wurtsalt ZnZrN2 (space group P3m1) was studied in r2SCAN, where its theoretical direct gap Eg^dir equals 3.11 eV.

Within HSE06, Cu2HgSiSe4 (space group #121) is found to have a theoretical direct gap Eg^dir of 0.93 eV.

Cs2W6Br3Cl11 (space group #159) was studied in HSE06, where its theoretical direct gap Eg^dir equals 4.31 eV and its theoretical Eg^SOC equals 4.03 eV.

chalcopyrite zinc silicon arsenide was studied in r²SCANh, where its theoretical direct gap Eg^dir equals 1.86 eV, its theoretical Eg^SOC equals 1.80 eV, its density equals 4.72 g/cm3 and its ΔE vs. competing phases equals -109 meV/atom. In the lab, it shows a smallest direct gap of 2.12 eV (chalcopyrite, 300 K, A transition, pseudodirect material), a band gap of 1.7 eV (chalcopyrite, 298 K) and a density of 4.7 g/cm³ (chalcopyrite).